Computed values

[r2SCAN] tetragonal Sn₃Pd₄MgBa₂ (space group P4̄m2, no. 115): states at Fermi level with spin-orbit coupling = 0.60 per eV per atom
[r2SCAN] AgIrS2 (space group P21/m): elastic constant (C46) = -1.3 GPa
[r2SCAN] Li4YNp3Se8 (space group R-3m): electron mass (in the ab plane) = 0.42 m_e, electron mass (along c) = 0.63 m_e
[r2SCAN] trigonal PuAl₂Sr₃O₉ (space group P3̄m1, no. 164): magnetic moment = 0.00 μB per atom
[r2SCAN+U+rVV10 shifted to the HSE06 gap] orthorhombic MoCoTeO₆ (space group P2₁2₁2, no. 18): refractive index at 589 nm (along a) = 2.34, refractive index at 589 nm (along b) = 2.41, refractive index at 589 nm (along c) = 2.17
[r2SCAN] tetragonal ScCuRa₂O₄ (space group P4/mmm, no. 123): calculated band gap = 2.62 eV
[r2SCAN] BaSr2Zn4 (space group Immm): states at the Fermi level = 0.83 per eV per atom
[r2SCAN] hexagonal Al₃CuIrCoHf₃ (space group P6̄, no. 174): field gradient Vzz (Al) = 1.65 ×10²¹ V/m², field gradient's asymmetry (Al) = 0.85, quadrupole coupling size (Al) = 5.83 MHz, highest NQR line (Al) = 1.58 MHz
[r2SCAN] YTaSn (space group P4/nmm): nearest neighbours (Ta–Sn) = 2.92 Å, nearest neighbours (Y–Sn) = 3.06 Å
[HSE06] Ba2FeSnO6 (space group P4/mmm): calculated gap of one spin = 2.26 eV
[HSE06] monoclinic C₁₆H₁₆ClNO₄ (space group Cc, no. 9): calculated least direct gap = 3.97 eV, calculated band gap with spin-orbit coupling = 3.97 eV
[r2SCAN+U+rVV10] VI2·2H2O (space group P-1): sizes of spin moments (with spin-orbit coupling, V) = 2.26 μB
[r2SCAN] monoclinic CeK₂O₃ (space group C2/m, no. 12): electrons per atom (filled shells, O 2p) = 4.9, band centre from the valence band top (filled shells, O 2p) = -0.92 eV
[r2SCAN] tetragonal Ga₅PtY (space group P4/mmm, no. 123): reflectance (450 nm) = 59 %, reflectance (550 nm) = 60 %, reflectance (633 nm) = 58 %, reflectance (650 nm) = 58 %
[r2SCAN] rhombohedral NiSrGe₂ (space group R3̄m, no. 166): formation energy = -0.53 eV per atom
[r2SCAN+rVV10] RbTcI6 (space group C2/m): states at Fermi level with spin-orbit coupling = 0.39 per eV per atom